First-principles data

DFT (r2SCAN) predicts that MoNiSi (Pnma) has a solar absorptance αs (flat surface) of 45 %, a localized surface plasmon resonance quality factor −ε1/ε2 at 633 nm of 0.00, a reflectance at 633 nm of 54 %, a luminous transmittance in daylight (10 nm film) of 21 %, a reflectivity difference ΔR between polarisations at λ = 633 nm of 5 points and a mean imaginary relative permittivity ε″ due to interband transitions in the 800–2500 nm range of 40.2.